Compound & Symmetry & System & Method & Result \\
\hline
VMoC & P3m1, #156 & +1% (11-20) biaxial strain, out-of-plane dimension fixed & PBE & mean distance to the nearest neighbour 2.062 Å; shortest distance from V to its first shell of neighbours 2.034 Å; longest distance from V to its first shell of neighbours 2.045 Å \\
ordered Sn$_{0.5}$Ge$_{0.5}$S & Cm, #8 & +1.5% (001) biaxial strain, out-of-plane dimension fixed & LDA & mean distance to the nearest neighbour 2.607 Å; longest distance from S to its first shell of neighbours 2.965 Å \\
SnCdO$_2$ & P4mm, #99 & at the lattice parameters of SnZnO$_2$ & rev-vdW-DF2 & mean distance to the nearest neighbour 2.194 Å; mean distance from the Cd site to its 4 nearest neighbours 2.197 Å \\
ZrMoO$_4$ & P2$_1$, #4 & +4.5% strain along the [001] axis, no transverse cell relaxation & PBEsol & mean distance to the nearest neighbour 2.062 Å; shortest distance from Mo to its first shell of neighbours 1.996 Å; longest distance from Mo to its first shell of neighbours 2.206 Å \\
WTi3Se2Te6 & P3m1 & on the lattice of WMo3Se2Te6 & rev-vdW-DF2 & mean distance to the nearest neighbour 2.677 Å; mean distance from the Ti site to its 6 nearest neighbours 2.690 Å \\
rutile SnO2 & P42/mnm & +2.4% shear strain between [001] and [100] & PBEsol & mean distance to the nearest neighbour 2.064 Å; shortest distance from Sn to its first shell of neighbours 2.064 Å; longest distance from Sn to its first shell of neighbours 2.083 Å \\
VNbO$_4$ & Cmmm, #65 & +1% (100) biaxial strain, out-of-plane dimension fixed & PBE & mean distance to the nearest neighbour 2.008 Å; shortest distance from Nb to its first shell of neighbours 2.008 Å; longest distance from Nb to its first shell of neighbours 2.022 Å \\
Ti$_3$Se$_5$Te & P3m1, #156 & at the lattice parameters of Hf$_3$Se$_5$Te & r2SCAN+D3(BJ) & mean distance to the nearest neighbour 2.620 Å; mean distance from the Ti site to its 6 nearest neighbours 2.635 Å \\
ordered In$_{0.5}$Ga$_{1.5}$O$_3$ & R3, #146 & +2.4% (0001) biaxial strain, out-of-plane dimension fixed & PBEsol & mean distance to the nearest neighbour 1.988 Å; shortest distance from Ga to its first shell of neighbours 1.960 Å; longest distance from Ga to its first shell of neighbours 2.147 Å \\
LaH2 & Fm-3m & on the lattice of LuH2 & r2SCAN & mean distance to the nearest neighbour 2.167 Å; mean distance from the La site to its 8 nearest neighbours 2.167 Å \\
W2S3Se & - & sheet, -1% biaxial strain in its plane & PBE & mean distance to the nearest neighbour 2.432 Å; height between the outermost atoms 3.325 Å; shortest distance from W to its first shell of neighbours 2.406 Å; longest distance from W to its first shell of neighbours 2.541 Å \\
InAlO$_3$ & R3, #146 & +2.25% (0001) biaxial strain, out-of-plane dimension fixed & PBEsol & mean distance to the nearest neighbour 1.989 Å; shortest distance from O to its first shell of neighbours 1.942 Å; longest distance from O to its first shell of neighbours 2.213 Å \\
MoSeTe & R3m & +2.25% shear strain between [1-100] and [11-20] & PBE+D3(BJ) & mean distance to the nearest neighbour 2.590 Å; shortest distance from Te to its first shell of neighbours 2.702 Å; longest distance from Te to its first shell of neighbours 2.718 Å \\
PbMgBr$_2$I$_2$ & Pmm2, #25 & at the lattice parameters of CdMgBr$_2$I$_2$ & PBE+D3(BJ) & mean distance to the nearest neighbour 2.759 Å; mean distance from the Pb site to its 4 nearest neighbours 2.965 Å \\
ordered W$_{0.5}$Mo$_{0.5}$Se$_{0.75}$Te$_{1.25}$ & P3m1, #156 & +2% strain along the [0001] axis, no transverse cell relaxation & rev-vdW-DF2 & mean distance to the nearest neighbour 2.659 Å; shortest distance from Mo to its first shell of neighbours 2.563 Å; longest distance from Mo to its first shell of neighbours 2.727 Å \\
smithsonite (ZnCO$_3$) & R-3c, #167 & -3% (10-10) biaxial strain, out-of-plane dimension fixed & PBE & mean distance to the nearest neighbour 1.445 Å; shortest distance from Zn to its first shell of neighbours 2.070 Å; longest distance from Zn to its first shell of neighbours 2.122 Å \\